Computed values

formula, symmetry, theory, remark, RPBE energy of H2 fragments coadsorbed on neighboring sites [eV]
(1 1 0) Fe4Co surface, I4/mmm, RPBE, "on (110), next to Fe", -1.07